Simulation summary

Q: What does r2SCAN ΔSCF give for an O atom (neighbours Zn at 1.92 Å (which has 4 O), Zn at 1.97 Å (4 O), Zn at 2.13 Å (4 O), In at 2.17 Å (6 O)) in amorphous InGaZnO4 with a low mass density of 5.24 g cm⁻³ (defect-free, quenched sample 5) (remark: not checked against measurements; a learned potential made the glass)?
A: The ΔBE(O 1s) relative to the O mean in the defect-free film is -0.42 eV.

Q: What does r2SCAN ΔSCF give for an O atom (neighbours Ga at 2.05 Å (which has 5 O), In at 2.11 Å (5 O), In at 2.24 Å (6 O), In at 2.29 Å (6 O)) in amorphous 4:1:1 indium-gallium-zinc oxide (defect-free, quenched sample 1) (remark: not checked against measurements; a learned potential made the glass)?
A: The ΔBE(O 1s) relative to the O mean in the defect-free film is 0.08 eV.

Task: estimate the HSE06 ΔSCF on r2SCAN geometries result for an O atom (neighbours In at 2.16 Å (which has 6 O), In at 2.16 Å (6 O), In at 2.22 Å (5 O), In at 2.32 Å (4 O); 3.7 Å from the defect) at an O vacancy (charge 0; the missing O was bonded to 4 In; nearest metals In at 1.7 Å, In at 2.1 Å, In at 2.5 Å, In at 2.6 Å and Ga at 3.8 Å) in In-Ga-O in the amorphous phase (In:Ga at. ratio 1:1) (remark: not checked against measurements; a learned potential made the glass; includes a lasting rearrangement of the glass).
Answer: ΔBE(O 1s) relative to the O mean in the defect-free film -0.26 eV

Task: estimate the HSE06 ΔSCF on r2SCAN+rVV10 geometries result for an O atom (in C2F3O2; bonded to C) of reacted CF3COOH (split into C2F3O2 (on Si) and H (on N)) on amorphous Si3N4 with areal densities of 4.3 × 10¹⁴ NH2/cm² and 4.3 × 10¹⁴ NH/cm² (coverage 0.86 per nm²) (remark: not checked against measurements; one small patch, and a learned potential made the glass; the surface is metastable, as it has a lower form; other products may be lower; less sure, as electrons probably drifted into a level that the hole pulls down).
Answer: O 1s core-electron binding energy shift (ΔCEBE) relative to O bound to C in an isolated CF3COOH molecule -2.38 eV